Computed values

## ScTa4Fe5 (space group P4/mmm), (110) surface, 4.3 Å film
HISS results
remark: doubtful: it includes the strain energy of another functional's geometry
surface energy γ: 2.3 J/m2

## GaPd2La (space group R-3m)
DFT (PBEsol) results
DOS near EF (about ±0.4 eV): 0.548 states/eV per atom

## SnZn2SiN4 (space group I-4), bismuth-on-tin substitution, 1 in 5
r2SCAN meta-GGA results
net spin magnetic moment per cell: 0.994 Bohr magnetons
maximum spin magnetic moment on a single atom: 0.174 Bohr magnetons

## D03 GaFe3 (space group Fm-3m), platinum-on-iron substitution (next to 4 Fe and 4 Ga), 1 in 24
r2SCAN+rVV10 results
spin polarization P close to the Fermi level: -50.21 %
net spin magnetic moment per cell: 58.37 Bohr magnetons
maximum spin magnetic moment on a single atom: 2.788 Bohr magnetons

## Li7TaO6 (space group R3), Co substituting for Li (site 1 of 3), 1 in 14
r2SCAN meta-GGA results
a-axis lattice constant: 5.523 Å
length of lattice vector c: 14.65 Å
mean distance between the dopant and its 3 nearest neighbours: 2.194 Å
volume change per atom: 0.784 %

## thortveitite (Sc2Si2O7) (space group C2/m), Re substituting for Sc, 1 in 8
TASK results
net spin magnetic moment per cell: 2 Bohr magnetons
maximum spin magnetic moment on a single atom: 1.902 Bohr magnetons

## zinc-blende indium monophosphide, beryllium-on-indium substitution, 1 in 16
PET-OMat-S (machine-learned potential) results
energy of substitution: 0.4 eV

## VNbLi2Se4(11-20) slab (space group P-6m2), 3.4 Å film
r2SCAN meta-GGA results
remark: doubtful
magnetization M: 0.2 μB/atom

## GaAlAg2Te4 (space group I-4)
HSE06 hybrid DFT results
remark: doubtful: it includes the strain energy of another functional's geometry
energy of mixing ΔE_mix (reference states: AgAlTe2 and AgGaTe2, both in space group I-42d): 0.690 meV/atom

## Sr3BaS4 (space group P63/mmc)
MACE-MPA-0 (machine-learned potential) results
formation energy: -2.0 eV atom⁻¹

## In4P3As (space group I212121)
DFT (PBEsol) results
bulk elastic modulus: 64 GPa

## Zr5TeS3 (space group Cm)
PET-OMat-S (machine-learned potential) results
isotropic shear modulus μ (Hill approximation): 43.10 GPa
E_VRH: 109.7 GPa
largest normal-mode wavenumber at the simulation cell's Brillouin-zone center: 310.7 cm^-1
energy of mixing ΔE_mix (reference states: Zr5Te4 and Zr5S4, both in space group I4/m): 9.879 meV/atom
isotropic Poisson ratio (VRH): 0.272
longitudinal wave speed cL in a polycrystal: 4.861 km/s